formula & space group & system & theory & remark & result \\
\hline
Hf4ZrC4 & I4/m & - & PET-MAD-S 1.6 (machine-learned potential) & - & formation energy per atom -1.0 eV atom⁻¹ \\
TaWRh$_{4}$Ni$_{2}$ & Amm2, #38 & - & DFT-HSE06 & - & DOS within ~0.4 eV of E$_{F}$ 0.434 states/eV per atom \\
MnCoPtAl & F$\bar{4}$3m, #216 & - & TPSS & - & DOS within ~0.2 eV of E$_{F}$ 0.208 states/eV per atom; mean Fermi velocity ⟨v$_{F}$⟩ 7.714 10⁵ m/s; spin polarization near E$_{F}$ 93.28 %; largest on-site spin moment 3.459 μB \\
Sc$_{3}$NiCu$_{2}$Al$_{3}$ & P$\bar{6}$2m, #189 & - & MS-B86bl & - & V/N 17 A^3/atom \\
AlInTeS5 & P1 & - & DFT-PBEsol & - & m$_{e}$* 0.83 mₑ \\
Hg$_{3}$ZnSTe$_{3}$ & R3m, #160 & - & TPSSh & - & calculated lowest direct bandgap 0.483 eV \\
Hf$_{3}$Fe & Pm$\bar{3}$n, #223 & - & DFT-PBEsol & not the ground state & formation energy per atom 0.1 eV atom⁻¹ \\
Sc$_{3}$Hf$_{2}$ZrRu$_{3}$Ir$_{3}$ & Imm2, #44 & -0.75% (010) biaxial strain & DFT-HSE06 & - & DOS within ~0.4 eV of E$_{F}$ 0.173 states/eV per atom \\